First-principles data

La5Ge3 (No. 193) by r²SCAN -> percent change of axes for 1 percent of volume (a) 0.23, percent change of axes for 1 percent of volume (c) 0.55
ZnBeTe2 (Pmn21) by r2SCAN+rVV10 -> percent change of axes for 1 percent of volume (a) 0.36, percent change of axes for 1 percent of volume (b) 0.32, percent change of axes for 1 percent of volume (c) 0.32